Calculated properties

Crystal  System  Functional  Remark  Result
Ga₂O₃ (amorphous)  Ga atom (bonded to 5 O; 2.60 Å from the defect) at interstitial H (charge +1; as a hydroxyl; nearest metals Ga at 2.4 Å, Ga at 2.6 Å, Ga at 2.6 Å, Ga at 3.1 Å and Ga at 3.4 Å)  LAK on r2SCAN geometries  such values missed their lab check; a learned potential made the glass; includes a lasting rearrangement of the glass  ⁷¹Ga quadrupole coupling constant (C_Q) -21.3 MHz
non-crystalline In-Ga oxide of metal composition In:Ga = 1:1  Ga atom (bonded to 4 O; 3.64 Å from the defect) at an O vacancy holding one H (charge +1; as H on metal; the missing O was bonded to 1 In and 2 Ga; nearest metals Ga at 1.7 Å, In at 2.2 Å, Ga at 2.8 Å, In at 3.4 Å and Ga at 3.6 Å)  DFT-r2SCAN  such values missed their lab check; a learned potential made the glass; includes a lasting rearrangement of the glass; the sign means little, as η is near 1  ⁷¹Ga quadrupole coupling constant (C_Q) 22.2 MHz; asymmetry parameter η of the electric field gradient tensor 0.92